Simulation summary

Task: estimate the r2SCAN+rVV10 result for BaNaO12Sr3Ta3 (space group R-3m) (remark: doubtful: the cell and its end members may not have kept one structure).
Answer: NaBa4Ta3O12–NaSr4Ta3O12 mixing energy (Im-3m endmembers as reference) 1.695 meV atom⁻¹